Compound  System  Theory  Remark  Result
one H2S molecule on a free-standing h-BN sheet one atomic layer thick with a hole made by removing 16 atoms in four pyrene-fused rings, its 10 edge atoms each bearing a single H  relaxed defect not equivalent on both faces, the upper face chosen by convention  r2SCAN+rVV10  r2SCAN+rVV10 missed its lab check on the few such cases measured  E_ads,phys (upper side, < 0 if bound) -0.310 eV
H-precovered GaN(000-1)  reaction AlCH3(g) → AlCH3* (adsorption of a growth species), fractional H surface coverage 0.75, slab supercell with 1.05 nm² surface area per side  HSE06-D3(BJ)//r2SCAN+rVV10  not checked against measurements  adsorption energy (negative values indicate binding) -1.85 eV
one Ar atom on free-standing pristine monolayer 1H-WSe2  -  rev-vdW-DF2 on r2SCAN+rVV10 geometries  r2SCAN+rVV10 missed its lab check on the few such cases measured  physisorption energy (negative if bound) -0.108 eV
2×2-reconstructed InN(0001) surface with N adatoms and H coverage  reaction GaH(g) → GaH* (adsorption of a growth species), surface cell area 1.30 nm²  HSE06-D3(BJ)//r2SCAN+rVV10  not checked against measurements; a bond of the slab itself opens  adsorption energy (negative values indicate binding) -2.75 eV
N* on Si-terminated NbSi2(10-12)  1.0 × 10¹⁴ N atoms/cm², lowest-energy position  rev-vdW-DF2  this method missed its lab check on pure metals  adsorption energy of N relative to gas-phase NH3 − 3/2 H2 (negative = exothermic) -0.45 eV